{"formula": "monoclinic Na4O5S", "sg": "P21", "xc": "r2SCAN+rVV10", "calculated density [g/cm³]": 2.43, "energy above the lowest-energy combination of other phases [meV atom⁻¹]": 34, "energy of cohesion [eV atom⁻¹]": 3.98}
{"formula": "tetragonal Fe3GdBaB3F", "sg": "P4/nmm", "xc": "r2SCAN meta-GGA", "calculated density [g/cm³]": 6.74, "energy above the lowest-energy combination of other phases [meV atom⁻¹]": 137, "energy of cohesion [eV atom⁻¹]": 5.23, "D(EF) [per eV per atom]": 0.37}
{"formula": "SnGe5As2", "sg": "R3m", "xc": "r2SCAN+rVV10", "calculated density [g/cm³]": 5.52, "energy above the lowest-energy combination of other phases [meV atom⁻¹]": 46, "energy of cohesion [eV atom⁻¹]": 3.73, "D(EF) [per eV per atom]": 0.07}
{"formula": "monoclinic SnZn3O2F6", "sg": "P2/m", "xc": "r2SCAN+rVV10", "calculated density [g/cm³]": 5.50, "energy above the lowest-energy combination of other phases [meV atom⁻¹]": 23, "energy of cohesion [eV atom⁻¹]": 4.06}
{"formula": "triclinic Ca3N4", "sg": "P-1", "xc": "r2SCAN meta-GGA", "calculated density [g/cm³]": 2.70, "energy above the lowest-energy combination of other phases [meV atom⁻¹]": -2, "energy of cohesion [eV atom⁻¹]": 4.40}
{"formula": "monoclinic SnZn9S10", "sg": "C2", "xc": "r2SCAN meta-GGA", "calculated density [g/cm³]": 4.21, "energy above the lowest-energy combination of other phases [meV atom⁻¹]": 33, "energy of cohesion [eV atom⁻¹]": 3.20}
{"formula": "monoclinic Be6Hg32CuSbSe40", "sg": "P2", "case": "non-spin-polarized", "xc": "r2SCAN+rVV10", "calculated density [g/cm³]": 7.69, "energy of cohesion [eV atom⁻¹]": 2.34}
{"formula": "cubic TiPbBa2O6", "sg": "Fm-3m", "xc": "r2SCAN meta-GGA", "calculated density [g/cm³]": 7.35, "energy above the lowest-energy combination of other phases [meV atom⁻¹]": 5, "energy of cohesion [eV atom⁻¹]": 5.52}